Calculated properties

Task: estimate the RPBE result for Nb (space group Im-3m).
Answer: isotropic shear modulus 27.5 GPa, isotropic Young's modulus 78.0 GPa, aggregate Poisson's ratio 0.421, elastic constant C11 236 GPa, elastic constant C12 128 GPa and elastic constant C13 128 GPa
Experimentally, Nb (Im-3m) has a shear modulus of 36.7 GPa (bcc), a Young's modulus of 103 GPa, a Poisson's ratio of 0.38, a C11 of 247 GPa (bcc) and a C12 of 135 GPa (single crystal, 300 K).

Q: What does PBE0 give for TlCl (space group Pm-3m)?
A: The lattice parameter a is 3.875 angstrom.
When it is measured, a = 3.83 Å (CsCl type, 298 K).

Q: What does vdW-DF3-opt2 give for Mn4Be3Si3O12S (space group P-43n) (remark: in its own antiferromagnetic order)?
A: The magnetic moment is 0.00 Bohr magnetons per atom.

Task: estimate the r2SCAN result for cadmium thiogallate (Ga2CdS4).
Answer: lattice parameter a 5.596 angstrom and c-axis length 10.209 angstrom
Experimentally, it has a = 5.577, c = 10.08 Å (thiogallate).

Task: estimate the BLYP result for monoclinic WCaSr2O6.
Answer: ΔE_f -2.97 eV/atom

Q: What does vdW-DF-cx give for Ni12LaB6 (space group Cmc2_1)?
A: The ΔE_f is -0.43 eV/atom.

Task: estimate the r2SCAN result for Mo2BC (space group Cmcm).
Answer: volume 10.3 Å³ per atom

Q: What does revPBE+D3 give for Ni (space group Fm-3m)?
A: The lattice parameter a is 3.463 angstrom.
Experiment gives it a = 3.52 Å.

Task: estimate the revPBE result for chalcostibite CuSbS2 (space group Pnma) (remark: of the electrons alone, at long wavelengths).
Answer: refractive index n 3.66 and optical birefringence 0.264

Q: What does PBEsol give for B1 RbI?
A: The high-frequency dielectric constant ε_∞ is 2.87.
When it is measured, the electronic permittivity is 2.63 (NaCl type).

Task: estimate the HSE06 result for NaMgF3 (space group Pnma).
Answer: calculated E_g (direct) 9.25 eV

Task: estimate the revPBE result for Cu3N (space group Pm-3m).
Answer: ΔE_f 0.34 eV/atom
In experiments on Cu3N (Pm-3m), the formation enthalpy is 17.8 kcal/mol (298 K).